First-principles data

* Ag3Cu3Sn2 in Pmmm: PET-OMat-S (machine-learned potential) volume 17.1 Å³ per atom
* C2N2O6Se2 in C2/c: HSE06+D3 computed band gap 4.97 eV
* Ag6Sn in R-3m: DFT (r2SCAN) energy of formation 0.04 eV per atom
* ordered PbS0.625Se0.125Te0.25 in P2/m, uniaxial strain ∥ [001]: +3%: DFT-PBEsol energy relative to the unstrained cell 3.622 meV/atom, uniaxial stress, positive in tension 1.502 GPa
* NbSe in P63/mmc: DFT (r2SCAN) density 8.013 g/cm³, mean distance to the nearest neighbour 2.641 Å, lattice constant a 3.431 Å, lattice constant c 6.987 Å, mean distance from the Se site to its 6 nearest neighbours 2.641 Å
* ordered Sn2.5Si0.5C2 in R3m, 8 GPa: MS-PBEl (remark: doubtful: the k-mesh, or the interpolation on it, may be too coarse) density of states within about 0.2 eV of the Fermi level 0.320 states/eV per atom
* Hf3Te2 in I4/mmm, (001) biaxial strain, ε = +2.4%: HSE06+D3(BJ) computed band gap 0.00 eV
* CaMgCu2As2 in P-3m1: MACE-MPA-0 (machine-learned potential) bulk modulus 60 GPa
* VPd3 in P63/mmc, (0001) biaxial strain, ε = -0.75%: rVV10 net moment 0.27 μB per atom
* K2NiH4 in I4/mmm, using the Rb2NiH4 cell parameters: PET-OMat-S (machine-learned potential) elastic constant C44 2.67 GPa, Poisson's ratio (Hill average) 0.233, longitudinal speed of sound in a polycrystal 3.091 km/s, transverse speed of sound in a polycrystal 1.823 km/s, elastic Debye temperature 221.1 K
* TiCrAs in P-62m: DFT-PBEsol volume 13.6 Å³ per atom
* PdTl2F6 in P-3m1: PET-MAD-S 1.6 (machine-learned potential) elastic constant C44 11.77 GPa, Poisson's ratio (Hill average) 0.294, longitudinal speed of sound in a polycrystal 2.559 km/s, transverse speed of sound in a polycrystal 1.382 km/s, elastic Debye temperature 182.3 K
* ordered FeW0.5Mo0.5S4 in Imm2: rev-vdW-DF2 volume 17.1 Å³ per atom
* ScGe3O6H3 in R3m: GLLB-SC mean electron mass 0.95 electron masses
* ordered CuAl0.5Ga0.5O2 in R-3m: r2SCAN+D3(BJ)-ATM lowest optical phonon at the zone centre (negative if imaginary) 62.71 cm⁻¹, mean electronic relative permittivity 5.370, long-wavelength refractive index (mean over directions) 2.317, birefringence (extraordinary less ordinary index) -0.337
* Ba2CuB2O6 in R-3m: DFT (r2SCAN) net moment 0.09 μB per atom